Calculated properties

According to r²SCAN molecular dynamics, the recoil ejection of H from the surface of (100)-oriented Si0.5Ge0.5 (2×1 reconstruction, starting termination of one H per dimer atom, subsequent HF uptake of 1.6 nm⁻²) (3.326 eV H recoil perpendicular to and away from the surface, outermost site, 1 H–Ge surface bond, cell area 1.22 nm², 0 K, one run) has a gain in potential energy (at 2.26 fs) of 1.02 eV, a gain in potential energy (at 5.24 fs) of 2.27 eV, a gain in potential energy (at 9.7 fs) of 2.81 eV and a gain in potential energy (at 16.01 fs) of 3.03 eV. According to r²SCAN molecular dynamics, one impact of a neutral 75 eV Ar atom on Si(100)-(2×1), with one F on each dimer atom (incident along the normal, aimed at a point 0.1 Å from the middle of the widest gap between the top atoms, on a line that passes 1.89 Å from Si 1.2 Å below the top and 0.15 Å from Si 2.5 Å below the top, slab at 0 K, depths below the host's highest atom, negative above it) (remark: one trajectory, not a mean) has a gain in potential energy (at 21.3 fs) of 8.92 eV, a gain in potential energy (at 25.1 fs) of 24.25 eV, a gain in potential energy (at 26.9 fs) of 35.10 eV, a gain in potential energy (at 87.1 fs) of 22.09 eV, a gain in potential energy (at 211.9 fs) of 17.08 eV and a gain in potential energy (at 336.9 fs) of 15.62 eV. According to r²SCAN molecular dynamics, one impact of a neutral 15 eV Ar atom on Mo(110), with half a layer of O in threefold hollows (2×1) (incident along the normal, aimed at a point 0.1 Å from the highest Mo atom, on a line that passes 1.77 Å from O 1.1 Å above the top and 1.78 Å from O 1.1 Å above the top, slab at 0 K, depths below the host's highest atom, negative above it) (remark: one trajectory, not a mean) has a gain in potential energy (at 64.5 fs) of 6.10 eV, a gain in potential energy (at 77.2 fs) of 6.19 eV, a gain in potential energy (at 89.8 fs) of 5.85 eV, a gain in potential energy (at 115 fs) of 7.09 eV, a gain in potential energy (at 127.5 fs) of 6.80 eV and a gain in potential energy (at 167.8 fs) of 5.20 eV. According to r²SCAN molecular dynamics, one impact of a neutral 50 eV Ar atom on α-quartz SiO2(0001) bearing 9.7 nm⁻² geminal silanols, OH-to-Cl exchanged at 9.7 nm⁻² (normal incidence, aimed 0.1 Å from the highest Si atom, on a line passing 1.31 Å from an Cl 1.5 Å above the top and 0.10 Å from an Si at the top, slab at 0 K, depths below the host's highest atom, negative above it) (remark: one trajectory, not a mean) has a gain in potential energy (at 0.8 fs) of 0.00 eV, a gain in potential energy (at 5 fs) of 0.09 eV, a gain in potential energy (at 9.2 fs) of 0.95 eV, a gain in potential energy (at 13.4 fs) of 4.91 eV, a gain in potential energy (at 17.8 fs) of 12.11 eV and a gain in potential energy (at 23.7 fs) of 13.19 eV.